Simulation summary

BiPaSe4 (P2/m); r2SCAN+rVV10; conduction-band effective mass 3.20 m_0
C18H15Cl3PSb (P-1); r2SCAN+rVV10; conduction-band effective mass 4.50 m_0
sodium lithium carbonate (P-62m); r2SCAN; conduction-band effective mass 0.66 m_0
CrCuAgF6 (C2/c); r2SCAN+U; conduction-band effective mass 43.00 m_0
TiZr3Ba4O12 (I4mm); r2SCAN; conduction-band effective mass 0.84 m_0
PuBa2RbO6 (P21/c); r2SCAN; conduction-band effective mass 33.00 m_0
MgYErS4 (Imma); r2SCAN; conduction-band effective mass 0.48 m_0
ZnCuRbS2 (Cmme); r2SCAN; conduction-band effective mass 0.45 m_0
Rb2Se5 (P212121); r2SCAN+rVV10; conduction-band effective mass 1.10 m_0
C7H12AgN5S3 (P-1); r2SCAN+rVV10; conduction-band effective mass 2.50 m_0
Mo12Hf3PbK10O48 (R-3); r2SCAN; conduction-band effective mass 11.00 m_0
Yb2NaF7 (Cmm2); r2SCAN; conduction-band effective mass 36.00 m_0